First-principles data

* SrNi<sub>2</sub>Ga<sub>2</sub>, (001) film, about 9 Å thick, orientation given in the ordered crystal's axes, with gold in place of the outermost nickel: SG4 density of states within about 0.2 eV of the Fermi level 0.605 states/eV per atom
* MgMo<sub>4</sub>Ir<sub>5</sub> (P4/mmm), (110) facet, 3.9 Å thick layer: HSE06 density of states within about 0.2 eV of the Fermi level 0.697 states/eV per atom
* SrAu3 (R-3m), (10-10) surface, 12.1 Å film: r2SCAN density of states within about 0.2 eV of the Fermi level 0.258 states/eV per atom
* Ta<sub>2</sub>NbGe<sub>2</sub> (P4/mbm), (100) facet, 10.2 Å thick layer: vdW-DF2 density of states within about 0.2 eV of the Fermi level 0.651 states/eV per atom
* V<sub>11</sub>Fe (Immm), (001) facet, 18.6 Å thick layer: r2SCAN density of states within about 0.2 eV of the Fermi level 1.271 states/eV per atom
* YCo<sub>4</sub>Sn<sub>6</sub> (I-42m), (001) facet, 9.3 Å thick layer: r2SCAN density of states within about 0.2 eV of the Fermi level 0.649 states/eV per atom
* La<sub>3</sub>In<sub>2</sub>Ga (P-3m1), (10-10) facet, 9.4 Å thick layer: r2SCAN density of states within about 0.2 eV of the Fermi level 0.524 states/eV per atom
* BaPtAuBiSb (P2<sub>1</sub>/m): PBEsol density of states within about 0.2 eV of the Fermi level 0.346 states/eV per atom, shear modulus (Hill average) 26.65 GPa, Young's modulus (Hill average) 71.86 GPa, Poisson's ratio (Hill average) 0.348, longitudinal speed of sound in a polycrystal 3.207 km/s, transverse speed of sound in a polycrystal 1.547 km/s
* AgCu4Al2 (I4/mmm): HISS density of states within about 0.2 eV of the Fermi level 0.190 states/eV per atom
* Hf<sub>4</sub>CoAg (P4/mmm): LDA density of states within about 0.2 eV of the Fermi level 0.658 states/eV per atom, largest spin moment on one atom 0.000 μB
* HfPTe (Immm), (010) facet, 11.1 Å thick layer: r2SCAN density of states within about 0.2 eV of the Fermi level 0.082 states/eV per atom
* MgSc<sub>2</sub>Au<sub>4</sub>In, (11-20) film, ~12 Å slab cut parallel to {110} of the cubic parent structure, with Ga occupying the outermost In sites: HSE06 density of states within about 0.2 eV of the Fermi level 0.397 states/eV per atom
* Mg<sub>3</sub>La<sub>2</sub>Pd<sub>2</sub>, (100) film, ~14 Å thick, indexed on the ordered crystal's axes: HSE06 density of states within about 0.2 eV of the Fermi level 0.445 states/eV per atom
* TiWO<sub>3</sub> (C2/m), (001) facet, 13.3 Å thick layer: LDA density of states within about 0.2 eV of the Fermi level 0.629 states/eV per atom
* Cu<sub>6</sub>Zn<sub>5</sub>Al (Cmmm), (010) facet, 18.9 Å thick layer: r2SCAN+rVV10 density of states within about 0.2 eV of the Fermi level 0.256 states/eV per atom
* MgZrCo<sub>2</sub> (Fm-3m), (110) facet, 8.6 Å thick layer: PBEsol density of states within about 0.2 eV of the Fermi level 0.735 states/eV per atom
* BaIrNiCu (R3m), (11-20) facet, 4.2 Å thick layer: rMS-RPBEl density of states within about 0.2 eV of the Fermi level 0.725 states/eV per atom, spin polarisation near the Fermi level -56.97 %, largest spin moment on one atom 0.579 μB
* Hf<sub>2</sub>Rh<sub>2</sub>In (P4/mbm), (100) facet, 3.8 Å thick layer: PBEsol (remark: doubtful) density of states within about 0.2 eV of the Fermi level 0.926 states/eV per atom
* TiSi (Cmcm), (010) facet, 14.0 Å thick layer: PBEsol density of states within about 0.2 eV of the Fermi level 0.787 states/eV per atom
* Hf<sub>5</sub>Zn (Cmmm): r2SCAN+SOC density of states within about 0.2 eV of the Fermi level 0.880 states/eV per atom
* NbWGe<sub>4</sub> (C2/m): WC density of states within about 0.2 eV of the Fermi level 0.293 states/eV per atom
* HfPtSe<sub>2</sub>Te<sub>2</sub> (Cm): LDA density of states within about 0.2 eV of the Fermi level 0.243 states/eV per atom
* Ti<sub>3</sub>Sb (I4/mcm), (101) facet, 4.6 Å thick layer: r2SCAN density of states within about 0.2 eV of the Fermi level 0.940 states/eV per atom
* AgZnGa (I4mm): TASK density of states within about 0.2 eV of the Fermi level 0.198 states/eV per atom, mean Fermi velocity 14.15 10⁵ m/s